First-principles data

CaLi4As2 (C2/m) was studied in r²SCAN, where its volume equals 17.9 Å³ per atom.

orthorhombic intermetallic BaAgZn<sub>2</sub>Pb (Imm2, #44) was studied in PET-MAD-S 1.6 (machine-learned potential), where its volume equals 25.4 Å³ per atom.

orthorhombic CuGeNO (Pmc2<sub>1</sub>, #26) was studied in HSE, where its volume equals 13.5 Å³ per atom.

Within GGA-PBEsol, cubic intermetallic LiMoOsAl (F-43m, #216) is found to have a volume of 13.6 Å³ per atom.

Within GGA-PBEsol, rhombohedral GeSSc<sub>2</sub> (R-3m, #166) is found to have a volume of 18.6 Å³ per atom.

tetragonal intermetallic CuAu<sub>3</sub>Li<sub>16</sub> (I4/m, #87) was studied in GGA-PBEsol, where its volume equals 15.6 Å³ per atom.

Within r²SCAN, monoclinic strontium iridium rhodium oxide Sr<sub>2</sub>IrRhO<sub>8</sub> (C2, #5) is found to have a volume of 14.7 Å³ per atom.

monoclinic intermetallic V<sub>2</sub>MnPd<sub>6</sub> (C2/m, #12) was studied in GGA-PBEsol (remark: doubtful), where its volume equals 13.9 Å³ per atom.

Within r²SCAN, tetragonal CN<sub>2</sub>NbTi<sub>2</sub> (I4mm, #107) is found to have a volume of 10.2 Å³ per atom.

rhombohedral CCuNSe (R3m, #160) was studied in r²SCAN, where its volume equals 19.5 Å³ per atom.

orthorhombic francium magnesium selenide Fr<sub>2</sub>MgSe<sub>2</sub> (Ibam, #72) was studied in PET-MAD-S 1.6 (machine-learned potential), where its volume equals 38.5 Å³ per atom.

Within r²SCAN, HfZrCoSi2 (C2/m) is found to have a volume of 15.6 Å³ per atom.